Simulation summary

When a Zn atom (bonded to 4 O; 3.88 Å from the defect) at an O vacancy (charge +2; the missing O was bonded to 2 Ga and 1 Zn; nearest metals Ga at 2.0 Å, Ga at 2.4 Å, Zn at 2.7 Å, Ga at 3.5 Å and Ga at 3.7 Å) in a-GaZnO (Ga:Zn = 1:1) is calculated with HSE06 on r2SCAN geometries (remark: such values missed their lab check; a learned potential made the glass), the ⁶⁷Zn quadrupole coupling C_Q (eQV_zz/h) is 28.1 MHz.

We ran LAK on r2SCAN geometries on a Zn atom (bonded to 4 O at 1.91 to 2.00 Å) in a-GaZnO (Ga:Zn = 1:2) (quenched structure 3, no defects) (remark: such values missed their lab check; a learned potential made the glass) and found that its ⁶⁷Zn quadrupole coupling C_Q (eQV_zz/h) is 15.3 MHz.

We ran r2SCAN on a Zn atom (bonded to 4 O; 2.81 Å from the defect) at interstitial H (charge -1; as a hydroxyl; nearest metals Zn at 2.2 Å, Zn at 2.4 Å, Zn at 2.4 Å, Zn at 2.4 Å and Zn at 2.8 Å) in a-GaZnO (Ga:Zn = 1:5) (remark: such values missed their lab check; a learned potential made the glass; it may ionize in a larger cell; metals trap two of the electrons, and in HSE06 such forms are almost never as stable as charge +1; includes a lasting rearrangement of the glass) and found that its ⁶⁷Zn quadrupole coupling C_Q (eQV_zz/h) is -12.9 MHz and its asymmetry ηQ of the quadrupole coupling tensor is 0.76.

We ran LAK on r2SCAN geometries on a Zn atom (bonded to 4 O at 1.91 to 2.06 Å) in a-InZnO (In:Zn = 1:2) (quenched structure 4, no defects) (remark: such values missed their lab check; a learned potential made the glass) and found that its ⁶⁷Zn quadrupole coupling C_Q (eQV_zz/h) is 24.1 MHz.

We ran r2SCAN on a Zn atom (bonded to 4 O; 3.74 Å from the defect) at an O vacancy with one H 4.2 Å away (charge -1; as H on metal; the missing O was bonded to 4 Zn; the metals nearest to the vacant site are Zn at 1.5 Å, Zn at 1.7 Å, In at 2.1 Å, Zn at 2.7 Å and Zn at 3.3 Å) in amorphous In-Ga-Zn-O (In:Ga:Zn = 1:1:4) (remark: such values missed their lab check; a learned potential made the glass; it may ionize in a larger cell; metals trap two of the electrons, and in HSE06 such forms are almost never as stable as charge +1) and found that its ⁶⁷Zn quadrupole coupling C_Q (eQV_zz/h) is -14.7 MHz and its asymmetry ηQ of the quadrupole coupling tensor is 0.70.

We ran HSE06 on r2SCAN geometries on a Zn atom (bonded to 4 O; 3.19 Å from the defect) at an O vacancy (charge +2; the missing O was bonded to 2 In and 2 Zn; nearest metals Zn at 2.3 Å, Zn at 2.4 Å, In at 2.5 Å, In at 2.6 Å and Zn at 2.9 Å) in a-InZnO (In:Zn = 1:3) (remark: such values missed their lab check; a learned potential made the glass; the sign means little, as η is near 1) and found that its ⁶⁷Zn quadrupole coupling C_Q (eQV_zz/h) is -16.7 MHz.

We ran r2SCAN with semicore states on a Zn atom (bonded to 4 O at 1.98 to 2.04 Å) in a-InZnO (In:Zn = 1:5) (quenched structure 3, no defects) (remark: such values missed their lab check; a learned potential made the glass) and found that its ⁶⁷Zn quadrupole coupling C_Q (eQV_zz/h) is 23.2 MHz.

We ran LAK on r2SCAN geometries on a Zn atom (bonded to 4 O; 3.94 Å from the defect) at an O vacancy (charge 0; the missing O was bonded to 2 Ga and 1 Zn; nearest metals Ga at 1.4 Å, Zn at 1.7 Å, Ga at 1.8 Å, Zn at 3.3 Å and Ga at 3.5 Å) in a-GaZnO (Ga:Zn = 2:1) (remark: such values missed their lab check; a learned potential made the glass) and found that its ⁶⁷Zn quadrupole coupling C_Q (eQV_zz/h) is 19.9 MHz.

When a Zn atom (bonded to 4 O at 1.91 to 2.18 Å) in a-InZnO (In:Zn = 2:1) (quenched structure 5, no defects) is calculated with LAK on r2SCAN geometries (remark: such values missed their lab check; a learned potential made the glass), the ⁶⁷Zn quadrupole coupling C_Q (eQV_zz/h) is 28.5 MHz.

We ran LAK on r2SCAN geometries on a Zn atom (bonded to 4 O at 1.94 to 2.09 Å) in amorphous In-Ga-Zn-O (In:Ga:Zn = 1:3:6) (quenched structure 5, no defects) (remark: such values missed their lab check; a learned potential made the glass) and found that its ⁶⁷Zn quadrupole coupling C_Q (eQV_zz/h) is 17.0 MHz.

When a Zn atom (bonded to 4 O; 3.68 Å from the defect) at an O vacancy holding one H (charge +1; as H on metal; the missing O was bonded to 4 In; nearest metals In at 2.1 Å, In at 2.2 Å, In at 2.4 Å, In at 2.7 Å and Zn at 3.0 Å) in amorphous In-Ga-Zn oxide (In:Ga:Zn = 2:1:3) is calculated with HSE06 on r2SCAN geometries (remark: such values missed their lab check; a learned potential made the glass), the ⁶⁷Zn quadrupole coupling C_Q (eQV_zz/h) is 19.8 MHz.